DFT results

r²SCAN gives Si2O (R-3m, no. 166) a rigidity modulus of 56 GPa and a modulus of elasticity of 140 GPa. r²SCAN+rVV10 predicts that Mn(NO3)2 (Pa-3) has a rigidity modulus of 9 GPa and a modulus of elasticity of 25 GPa. r²SCAN gives Cu2FeS3 (Imm2, no. 44) a rigidity modulus of 21 GPa and a modulus of elasticity of 59 GPa. r²SCAN predicts that Cs2La2Ti3O10 (I4/mmm, no. 139) has a rigidity modulus of 47 GPa and a modulus of elasticity of 114 GPa. r²SCAN+rVV10 gives Na7InCl8 (P4/mmm, no. 123) a rigidity modulus of 14 GPa and a modulus of elasticity of 36 GPa. r²SCAN predicts that Ti3VRe2O (Fd-3m, no. 227) has a rigidity modulus of 115 GPa and a modulus of elasticity of 296 GPa. r²SCAN gives V2Mo2C3 (C2/m) a rigidity modulus of 166 GPa and a modulus of elasticity of 409 GPa. r²SCAN+D4 predicts that La6AuTe5 (P-3m1, no. 164) has a rigidity modulus of 22 GPa and a modulus of elasticity of 58 GPa. r²SCAN predicts that BiRh2Te3 (Pc, no. 7) has a rigidity modulus of 46 GPa and a modulus of elasticity of 119 GPa. r²SCAN+U gives Mg4Fe8(PO4)(SO4)7F8 (P1, no. 1) a rigidity modulus of 34 GPa and a modulus of elasticity of 88 GPa. r²SCAN gives Sr5La3Ru4Ta4O24 (P1, no. 1) a rigidity modulus of 62 GPa and a modulus of elasticity of 166 GPa. r²SCAN gives Ti10O13 (C2/m, no. 12) a rigidity modulus of 115 GPa and a modulus of elasticity of 292 GPa. r²SCAN+rVV10 gives Cd2In2Se5 (R3m, no. 160) a rigidity modulus of 15 GPa and a modulus of elasticity of 42 GPa. r²SCAN gives BaSnO2 (P21/c) a rigidity modulus of 25 GPa and a modulus of elasticity of 66 GPa. r²SCAN predicts that Ba2NdCu3O6 (P4/mmm) has a rigidity modulus of 46 GPa and a modulus of elasticity of 121 GPa. r²SCAN+rVV10 gives Ba3SrZrW3O6N6 (Cc, no. 9) a rigidity modulus of 64 GPa and a modulus of elasticity of 165 GPa.